First-principles data

[r2SCAN (on a learned potential's structures, which DFT didn't relax again where its forces were small, with any size correction from that potential's own relaxations)] hexagonal Ca3LaN3 (calcium lanthanum nitride) [P63/mmc, no. 194], ion: Ca, by: vacancy, directions: 1: V_Ca hopping barrier E_mig for the easiest percolating pathway = 1.00 eV
[r2SCAN (on a learned potential's structures, which DFT didn't relax again where its forces were small, with any size correction from that potential's own relaxations)] monoclinic SrCa2N2 (strontium calcium nitride) [C2/m, no. 12], ion: Ca, by: vacancy, directions: 1: V_Ca hopping barrier E_mig for the easiest percolating pathway = 0.83 eV